Simulation summary

1. β-Ga2O3 (010) surface without adsorbates, surface O atom (bonded to H and 2 Ga; 0.1 Å below the adsorbate-free surface's top heavy atom) beside reacted EtSH (split into C2H5S (on Ga) and H (on O)), coverage = 0.73/nm2: r2SCAN ΔSCF on r2SCAN+rVV10 geometries (remark: its lab check passed, but had no case like this; the surface is metastable, as it has a lower form; other products may be lower) EB(O 1s) (adsorbate-free surface E_vac = 0, calibrated to one experimental line) 538.47 eV, O 1s chemical shift referenced to the substrate's own O 1s line 2.13 eV, initial-state contribution to the O 1s core-level shift relative to the substrate peak 1.31 eV, final-state component of the O 1s CLS (referenced to the substrate line) 0.82 eV
2. (101) surface of α-cristobalite SiO2 with a single-silanol density of 4.9 nm⁻², O atom (in C6H19GaHfN3O2; bonded to H and Ga; accepting an H bond from O) of the adsorbed product of the step Ga-O-H* + Hf(NMe2)4 → Ga-O-Hf(NMe2)3* + HNMe2 (earlier: GaMe3 binds at O-H and loses Me as CH4, then H2O replaces the grafted group's Me with OH, releasing CH4 (twice)), coverage = 0.61/nm2: PBEsol ΔSCF on r2SCAN+rVV10 geometries (remark: its lab check passed, but had no case like this; the product may have lower forms) EB(O 1s) (adsorbate-free surface E_vac = 0, calibrated to one experimental line) 537.97 eV, O 1s chemical shift referenced to the substrate's own O 1s line 0.03 eV
3. amorphous HfO2 with 6.7 OH groups/nm², surface O atom (bonded to O and 3 Hf; 4.6 Å below the adsorbate-free surface's top heavy atom; one of 2 alike) beside reacted ClF3 (split into ClF (with no bond to the surface) and 2 × F (on Hf)), coverage = 0.84/nm2: HSE06 ΔSCF on r2SCAN+rVV10 geometries (remark: its lab check passed, but had no case like this; one small patch, and a learned potential made the glass; other products may be lower; less sure, as electrons probably drifted into a level that the hole pulls down) EB(O 1s) (adsorbate-free surface E_vac = 0, calibrated to one experimental line) 536.86 eV, O 1s chemical shift referenced to the substrate's own O 1s line 2.51 eV
4. amorphous Al2O3 between Mo(110) electrodes with 6.2 more O per nm², O atom (bonded to 1 Nb at 2.04 Å and 3 Mo at 2.09 to 2.16 Å; bonded to the added Nb; 1.3 Å outside the electrode's outer plane) at Nb on Al's site (2.1 Å into the amorphous Al2O3 from the electrode's outer plane) in a stack: LAK ΔSCF on r2SCAN geometries (remark: atoms' shifts narrowly missed their lab check; one small model of the interface; the stack has a lower, rebuilt form; the oxide's binding energies are probably too high) BE(O 1s) from the Fermi level after calibration against a single measured line 530.83 eV
5. surface-hydroxylated anatase TiO2(001) (4.7 OH_t/nm²), surface O atom (bonded to Ti, and to Ti of the adsorbate; level with the adsorbate-free surface's top heavy atom) beside the adsorbed product of the step O-Ti(NMe2)3* + H2O → O-Ti(NMe2)2(OH)* + HNMe2 (earlier: Ti(NMe2)4 binds at O-H and loses NMe2 as HNMe2), coverage = 0.78/nm2: r2SCAN ΔSCF on r2SCAN+rVV10 geometries (remark: its lab check passed, but had no case like this; the real surface's full reconstruction is left out; the product may have lower forms) EB(O 1s) (adsorbate-free surface E_vac = 0, calibrated to one experimental line) 535.31 eV, O 1s chemical shift referenced to the substrate's own O 1s line -0.34 eV, initial-state contribution to the O 1s core-level shift relative to the substrate peak -0.59 eV, final-state component of the O 1s CLS (referenced to the substrate line) 0.25 eV
6. half-monolayer (2×1) phase of O in triply coordinated sites on Mo(110), surface O atom (bonded to 3 Mo, and to Zr of the adsorbate; 0.1 Å above the adsorbate-free surface's top heavy atom; one of 2 alike) beside reacted ZrCp(NMe2)3 (split into C9H17N2Zr (on Mo and O) and C2H6N (on Mo)), coverage = 0.89/nm2: PBEsol ΔSCF on r2SCAN+rVV10 geometries (remark: its lab check passed, but had no case like this; other products may be lower) O 1s core-electron binding energy (CEBE) from EF on a scale anchored to one measured line 530.97 eV
7. a-SiO2 between two TiN(001) contacts (1.7 extra O/nm²), added O atom (bonded to 1 Si at 1.71 Å and 1 Ti at 1.78 Å with an angle of 110°; 2.0 Å into the amorphous SiO2 from the electrode's outer plane) at interstitial O (2.0 Å into the amorphous SiO2 from the electrode's outer plane) in a stack: PBEsol ΔSCF on r2SCAN geometries (remark: atoms' shifts narrowly missed their lab check; one small model of the interface; the oxide's binding energies are probably too high) BE(O 1s) from the Fermi level after calibration against a single measured line 529.99 eV
8. clean amorphous InGaZnO4, surface O atom (bonded to 3 Zn, and to Al of the adsorbate; 1.6 Å below the adsorbate-free surface's top heavy atom) beside reacted AlEt3 (split into C4H10Al (on O) and C2H5 (on Ga)), coverage = 0.86/nm2: HSE06 ΔSCF on r2SCAN+rVV10 geometries (remark: its lab check passed, but had no case like this; one small patch, and a learned potential made the glass; other products may be lower) EB(O 1s) (adsorbate-free surface E_vac = 0, calibrated to one experimental line) 536.80 eV, O 1s chemical shift referenced to the substrate's own O 1s line 0.75 eV
9. hydroxyl-covered (0001) face of alpha-Al2O3 bearing 15.3 bridged OH groups per square nanometre, O atom (bonded to C and Hf) of intact adsorbed Hf(OMe)4, coverage = 0.73/nm2: r2SCAN ΔSCF on r2SCAN+rVV10 geometries (remark: its lab check passed, but had no case like this) EB(O 1s) (adsorbate-free surface E_vac = 0, calibrated to one experimental line) 534.49 eV, O 1s chemical shift referenced to the substrate's own O 1s line 0.25 eV, initial-state contribution to the O 1s core-level shift relative to the substrate peak -0.02 eV, final-state component of the O 1s CLS (referenced to the substrate line) 0.27 eV
10. bare RuAl (110) substrate, O atom (bonded to S, and to Ru of the surface) of intact adsorbed SOCl2, coverage = 1.00/nm2: RPBE ΔSCF on r2SCAN+rVV10 geometries (remark: its lab check passed, but had no case like this; partly dissociated, with a bond stretched by over 18%; at best metastable, as a reacted form is lower) O 1s core-electron binding energy (CEBE) from EF on a scale anchored to one measured line 530.86 eV
11. clean Ru(0001) surface, O atom (in CO; bonded to C) of the adsorbed product of the step Ru(dmbd)(CO)3 → Ru(dmbd)(CO)2* + CO* (dmbd = 2,3-dimethylbutadiene), coverage = 0.99/nm2: r2SCAN ΔSCF on r2SCAN+rVV10 geometries (remark: its lab check passed, but had no case like this; the product may have lower forms) O 1s core-electron binding energy (CEBE) from EF on a scale anchored to one measured line 530.29 eV
12. gaseous pentaethoxotantalum (Ta(OEt)5), O atom (bonded to C and Ta; one of 5 alike), isolated gas-phase molecule: HSE06 ΔSCF on r2SCAN+rVV10 geometries (remark: its lab check passed, but lacked some of these elements) EB(O 1s) (E_vac = 0, calibrated to one experimental line) 536.69 eV, O 1s BE shift from O with 2 bonded H neighbors in H2O vapor -3.21 eV
13. amorphous HfO2 and amorphous SiO2 between TiN(001) electrodes with 1.7 more O per nm², O atom (bonded to 2 Hf at 1.91 to 1.97 Å with an angle of 135°; 4.7 Å into the amorphous HfO2 from the electrode's outer plane) in a stack: r2SCAN ΔSCF (remark: atoms' shifts narrowly missed their lab check; one small model of the interface; the oxide's binding energies are probably too high) BE(O 1s) from the Fermi level after calibration against a single measured line 530.92 eV
14. hydroxylated monoclinic ZrO2(-111), with 4.5 bridging OH per nm², O atom (in C6H18N3O3Zr; bonded to C and O) of the adsorbed product of the step O-Zr(NMe2)3* + O3 → O-Zr(NMe2)2(NMeCH2-OOOH)* (earlier: Zr(NMe2)4 binds at O-H and loses NMe2 as HNMe2), coverage 0.75 per nm²: r2SCAN ΔSCF on r2SCAN+rVV10 geometries (remark: its lab check passed, but had no case like this; the product may have lower forms; less sure, as electrons probably drifted into a level that the hole pulls down) EB(O 1s) (adsorbate-free surface E_vac = 0, calibrated to one experimental line) 538.17 eV, O 1s chemical shift referenced to the substrate's own O 1s line 3.51 eV, final-state component of the O 1s CLS (referenced to the substrate line) 0.53 eV
15. bare wurtzite ZnO(10-10), surface O atom (bonded to 4 Zn; 1.0 Å below the surface's top heavy atom; one of 8 alike): PBEsol ΔSCF on r2SCAN+rVV10 geometries EB(O 1s) (E_vac = 0, calibrated to one experimental line) 535.99 eV, O 1s chemical shift referenced to the substrate's own O 1s line 0.38 eV
16. monoclinic HfO2(010) between TiN(001) electrodes, O atom (bonded to 3 Hf at 2.04 to 2.16 Å; 3.1 Å from the defect's centre; 4.4 Å into the monoclinic HfO2(010) from the electrode's outer plane) at N on O's site (2.1 Å into the monoclinic HfO2(010) from the electrode's outer plane) in a stack: r2SCAN ΔSCF (remark: atoms' shifts narrowly missed their lab check; one small model of the interface; the stack has a lower, rebuilt form; includes a wider rearrangement of the stack; atoms move off their sites; the oxide's binding energies are probably too high) BE(O 1s) from the Fermi level after calibration against a single measured line 532.10 eV
17. GaN(0001) slab with a mixed top termination of 75% Ga–OH and 25% Ga–H2O, surface O atom (bonded to Ga, and to Mo of the adsorbate; 0.1 Å below the adsorbate-free surface's top heavy atom) beside the adsorbed product of the step O-H* + MoO2Cl2 → O-MoO2Cl* + HCl, coverage = 0.95/nm2: PBEsol ΔSCF on r2SCAN+rVV10 geometries (remark: its lab check passed, but had no case like this; the slab has an unscreened polarization field; the surface is metastable, as it has a lower form; the slab's own field lowers the top's lines by roughly 0.2 eV against the substrate's; the product may have lower forms) EB(O 1s) (adsorbate-free surface E_vac = 0, calibrated to one experimental line) 535.15 eV
18. a-HfO2 with Pt(111) top and bottom electrodes, O atom (bonded to 3 Hf at 2.04 to 2.16 Å; 4.8 Å into the amorphous HfO2 from the electrode's outer plane) in a stack: r2SCAN ΔSCF (remark: atoms' shifts narrowly missed their lab check; one small model of the interface; the stack has a lower, rebuilt form; the oxide's binding energies are probably too high) BE(O 1s) from the Fermi level after calibration against a single measured line 529.91 eV
19. β-Si3N4(0001) with 6.0 NH2 and 6.0 NH per nm², O atom (in CH2O; bonded to C, and to Si of the surface; accepting an H bond from N) of reacted HCHO (turned into CH4NO (with NH2 from the slab, on Si)), coverage 0.67 per nm²: HSE06 ΔSCF on r2SCAN+rVV10 geometries (remark: its lab check passed, but had no case like this; other products may be lower) EB(O 1s) (adsorbate-free surface E_vac = 0, calibrated to one experimental line) 535.54 eV
20. clean W(110) surface, O atom (bonded to 3 W of the surface; one of 2 alike) of reacted O2 (split into 2 × O (on W)), coverage = 0.88/nm2: r2SCAN ΔSCF on r2SCAN+rVV10 geometries (remark: its lab check passed, but had no case like this; other products may be lower) O 1s core-electron binding energy (CEBE) from EF on a scale anchored to one measured line 530.50 eV
21. bare TiN (100) substrate, O atom (bonded to Ti of the surface) of reacted N2O (split into N2 (on Ti) and O (on Ti)), coverage = 0.86/nm2: PBEsol ΔSCF on r2SCAN+rVV10 geometries (remark: its lab check passed, but had no case like this; other products may be lower) O 1s core-electron binding energy (CEBE) from EF on a scale anchored to one measured line 529.08 eV
22. Ir(111), with a quarter layer of O in fcc hollows (2×2), surface O atom (bonded to H, and to Si of the adsorbate; 2.1 Å above the adsorbate-free surface's top heavy atom) beside reacted SiH3 (split into Si (on Ir and O), OH (with O from the slab, with no bond to the surface) and 2 × H (on Ir)), coverage 0.98 per nm²: PBEsol ΔSCF on r2SCAN+rVV10 geometries (remark: its lab check passed, but had no case like this; other products may be lower) O 1s core-electron binding energy (CEBE) from EF on a scale anchored to one measured line 532.52 eV
23. clean h-La2O3(0001) surface, surface O atom (bonded to 2 La, and to Hf of the adsorbate; 0.9 Å above the adsorbate-free surface's top heavy atom) beside the adsorbed product of the step HfCl4 → HfCl3* + Cl*, coverage = 0.83/nm2: HSE06 ΔSCF on r2SCAN+rVV10 geometries (remark: its lab check passed, but had no case like this; the product may have lower forms; a little less sure, as it converged slowly) EB(O 1s) (adsorbate-free surface E_vac = 0, calibrated to one experimental line) 534.39 eV
24. clean In2O3(111) (bixbyite, space group Ia-3), O atom (in ClMoO2; bonded to Mo, and to In of the surface; one of 2 alike) of the adsorbed product of the step MoO2Cl2 → MoO2Cl* + Cl*, coverage = 0.56/nm2: r2SCAN ΔSCF on r2SCAN+rVV10 geometries (remark: its lab check passed, but had no case like this; the product may have lower forms) EB(O 1s) (adsorbate-free surface E_vac = 0, calibrated to one experimental line) 536.49 eV, O 1s chemical shift referenced to the substrate's own O 1s line 1.55 eV, initial-state contribution to the O 1s core-level shift relative to the substrate peak 1.30 eV, final-state component of the O 1s CLS (referenced to the substrate line) 0.25 eV